{"formula": "KGaCl3", "sg": "P2_1/c, no. 14", "xc": "r²SCAN+rVV10", "quadrupole coupling size (Ga) [MHz]": 39.4, "highest NQR line (Ga) [MHz]": 19.9}